GGA-PBE predicts that CuTi in Pmma has a bulk elastic modulus of 127 GPa.
r²SCAN gives PbTlPd$_{9}$Mg in I4mm a bulk elastic modulus of 145 GPa.